| compound | case | functional | remark | segregation energy from the film center, negative if favorable [eV per Zn] |
|---|---|---|---|---|
| freestanding (100)-oriented ZrO<sub>2</sub> thin film 6 cation layers thick, cut from the ferroelectric orthorhombic Pca2_1 phase | polar axis c, 1×2 cell, bare, doped with 1 Zn for Zr and 1 O vacancy per 51 Å² cell, dopants in the outermost cation layer | one-shot HSE06 on r2SCAN+rVV10 orbitals and geometries | the same calculation in r2SCAN+rVV10 missed its lab check; the doped film is only metastable with the dopants in the middle; includes a rearrangement of a face with the dopants in the middle | -1.606 |
| t-Hf<sub>0.5</sub>Zr<sub>0.5</sub>O<sub>2</sub> (101) slab in vacuum (P42/nmc, 6 cation layers) | indexed on a 3.6 × 3.6 × 5.2 Å cell, Hf and Zr in alternate planes, bare, doped with 1 Zn for Hf and 1 O vacancy per 45 Å² cell, dopants in the second cation layer | r2SCAN on r2SCAN+rVV10 geometries | the same calculation in r2SCAN+rVV10 missed its lab check; the doped film is only metastable; the doped film is only metastable with the dopants in the middle; includes a rearrangement of a face with the dopants in the middle | -0.985 |